First-principles data

ATO-type AlAsO4 at 420 K and 8 bar / PBE-D3(BJ) / excess energy over the quartz structure: 10.9 kJ/mol per T
diplatinum silicide (Pt2Si) (Pnma, no. 62), (210) surface plane / r2SCAN meta-GGA / surface energy: 1.30 J/m2
(0001) CsThAu4 surface (P6/mmm, no. 191) / r2SCAN+rVV10 / vacuum work function: 1.34 eV
matlockite-type barium hydride bromide / r2SCAN+rVV10 / magnetic moment per atom: 0.00 Bohr magnetons per atom
AgGeCl3 (R3, no. 146) / HSE06 hybrid DFT / calculated minimum direct band gap: 3.48 eV
PbMg2SnO6 (R-3, no. 148) / r2SCAN+rVV10 / cell volume per atom: 11.6 A^3/atom
GaSb with 10^18.15 magnesium dopant atoms per cubic centimetre, synthesized at 700 °C with the anion share set to 0.45 / VASP (PBEsol with hybrid band edges) / common logarithm of the number of holes per cubic centimeter: 18.65 / log10 of the compensating charge concentration in cm⁻³: 15.53 / thermodynamic supersaturation: -0.377 eV
gallium oxybromide (GaOBr) (Pca2_1, no. 29) / r2SCAN+rVV10 / heat of formation: -1.59 eV atom⁻¹
Hf7Ti4N12 (R-3m, no. 166) / r2SCAN meta-GGA / magnetic moment per atom: 0.00 Bohr magnetons per atom
Tl2SiSe3 (P-1, no. 2) / HSE06 hybrid DFT / calculated band gap: 2.04 eV [experiment: Tl2SiSe3 (phase not stated): band gap 2.1 eV]
RhPt2Zn (P2/m, no. 10) / r2SCAN meta-GGA (remark: the magnetic order is undecided) / magnetic moment per atom: 0.10 Bohr magnetons per atom
RbI7 (Pc) / r2SCAN+rVV10 / magnetic moment per atom: 0.00 Bohr magnetons per atom
PbZr3Si4O16 (Cm, no. 8) / r2SCAN+rVV10 / magnetic moment per atom: 0.00 Bohr magnetons per atom
GaAs with 10^16.8 zinc dopant atoms per cubic centimetre, synthesized at 620 °C with the anion share set to 0.5 / our DFT code (r2SCAN) (remark: an upper limit) / log10 of the compensating charge concentration in cm⁻³: 12
YBC3 (Pmm2, no. 25), spin-restricted / r2SCAN+rVV10 / density ρ: 4.60 g cm⁻³ / cohesive energy (E_coh): 6.88 eV atom⁻¹ / electronic DOS g(E_F): 0.201 per eV per atom
CoAcO3 (Pm-3m), no spin / r2SCAN meta-GGA / bulk modulus B: 206 GPa